Simulation summary

When Sn (space group Fm-3m) is calculated with MACE-MPA-0 (machine-learned potential), the E − Eβ-Sn is 19.05 meV atom⁻¹.